α-quartz SiO2(10-10) with 7.6 vicinal silanols per nm², ordered monolayer of the aminosilane C16H37NSi (O-H* + R-SiMe2(NMe2) → O-SiMe2R* + HNMe2, R = dodecyl), surface density 2.55 molecules per nm², 2 in each cell
functional: BEEF-vdW on rev-vdW-DF2 geometries
remark: not checked against measurements
ΔE_rxn per molecule (vs uncoated surface + gas, negative if favourable): -1.40 eV

gaseous SiF3(hmds), name: (bis(trimethylsilyl)amino)trifluorosilane
functional: G0W0@ωB97X-D3(BJ)//ωB97X-D3(BJ)
electron binding energy of occupied level 13, numbered downward from the highest with degenerate levels taken together: 15.3 eV
electron binding energy of occupied level 14, numbered downward from the highest with degenerate levels taken together: 15.6 eV
electron binding energy of occupied level 15, numbered downward from the highest with degenerate levels taken together: 15.7 eV
electron binding energy of occupied level 16, numbered downward from the highest with degenerate levels taken together: 15.8 eV
electron binding energy of occupied level 17, numbered downward from the highest with degenerate levels taken together: 16.4 eV
electron binding energy of occupied level 18, numbered downward from the highest with degenerate levels taken together: 17.2 eV

F-bearing a-Al2O3 in a rearranged geometry after 1:2 exchange of O for F at 5.4 O sites/nm², lateral cell area of 1.11 nm²
functional: r²SCAN+rVV10
remark: a rebuilt layer, which a real surface needn't reach; one patch of a glass that a learned potential made
back-bond scission count per cell: 10

solid C2F6Te2 (SMILES FC(F)(F)[Te][Te]C(F)(F)F), P21/c molecular crystal with 4 formula units in the primitive unit cell
functional: PBE0-D4//rev-vdW-DF2
remark: the same calculation in rev-vdW-DF2 missed its lab check on differences between like compounds; melting and decomposition are ignored
decadic logarithm of the saturation pressure p_sat in Pa at -75 °C: -1.9
decadic logarithm of the saturation pressure p_sat in Pa at -25 °C: 1.7
decadic logarithm of the saturation pressure p_sat in Pa at 25 °C: 4.0
temperature giving 1 Torr saturation vapor pressure over the solid: 256 K

amorphous Ga-Zn-O with Ga:Zn = 5:1, O atom (bonded to 2 Ga and 1 Zn at 1.79 to 1.97 Å), melt-quench model no. 8, without defects
functional: HSE06 on r²SCAN geometries
remark: such values missed their lab check; a learned potential made the glass
¹⁷O quadrupole coupling constant (C_Q): 5.82 MHz

a single Co adatom on bare monoclinic ZrO2(-111), unreacted with the surface
functional: HSE06+D3(BJ)//r²SCAN+rVV10
remark: the same calculation in r2SCAN+rVV10 missed its lab check; rests on an intact structure that is metastable against reacting with the surface
binding energy relative to the free atom (positive = bound): 1.53 eV

gas-phase oxidative-addition pathway from Pt(CH3)2(CO)2 + CH4 to PtH(CH3)3(CO)2
functional: ωB97M-V//ωB97X-D3(BJ)
remark: this method missed its lab check on activation energies
ΔH‡ (298 K, singlet path, vs. separated reactants): 230.4 kJ/mol

the reaction Ir(CH2CHCH2)3* → Ir(CH2CHCH2)2(CH2CHCH)* + H* on Ir(211) precovered with 5.5 H per nm², 1.82 nm² cell
functional: rev-vdW-DF2
remark: this method missed its lab check on clean surfaces' barriers; the barrier may be too high, as the path starts above the reactants' lowest state
intrinsic activation energy of the surface step, from the adsorbed reactant: 0.60 eV
ETS(covered) − ETS(clean), both relative to the gas phase: 2.34 eV

hydroxylated ZnO(10-10) surface of wurtzite with 3.0 terminal OH, 3.0 bridging OH and 3.0 H2O molecules per nm², O atom (in C5H7O2; bonded to C, and to Zn of the surface; one of 2 alike) of reacted acetylacetone (enol) (split into C5H7O2 (on Zn) and H (on O)), surface coverage 0.75 nm⁻²
functional: r²SCAN ΔSCF on r²SCAN+rVV10 geometries
remark: other products may be lower
BE(O 1s) relative to E_vac of the surface prior to adsorption (single-line experimental calibration): 535.98 eV
O 1s core-level shift with respect to the substrate line: 1.03 eV
O 1s initial-state shift vs. the substrate line: 0.18 eV
final-state term of ΔEB(O 1s) relative to the substrate peak: 0.85 eV

an O vacancy near the interface of amorphous La2O3 on amorphous SiO2, 4.6 Å into the amorphous SiO2 from interface 2, at a site bonded to 2 Si
functional: HSE06 hybrid DFT
remark: one site in one model; a metastable level; this method missed its lab check; includes rebonding
optical (vertical) transition level ε_opt(-2→-1) with respect to the valence band maximum of amorphous La2O3: 2.62 eV
structural relaxation energy after vertical charging, q = -2 to q = -1: 1.81 eV
ΔQ = (Σ mi ΔR_i²)^½ between charge states -1 and -2: 7.5 amu^½ Å

HfC in Fm-3m, dissolved Ag, rich limits set by the pure elements or spontaneous vacancies, ignoring other compounds
functional: r2SCAN meta-GGA
remark: this method missed its lab check
Hf-rich equilibrium activation enthalpy of diffusion via V_C, with its most stable site as the zero of energy: 3.77 eV
equilibrium Ea for C-vacancy-assisted diffusion from the ground-state site, C-rich: 5.21 eV

Mg diffusion along the Σ5 (210)[001] symmetric tilt grain boundary in fcc Rh
functional: RPBE
remark: the same calculation in r2SCAN missed its lab check
energy of Mg in the substitutional position above its ground-state configuration there: 0.00 eV
energy of the Mg–vacancy complex on Rh sites above the most stable Mg configuration there: 0.51 eV
energy difference between the Mg interstitial or interstitialcy and the most stable state of Mg there: 0.99 eV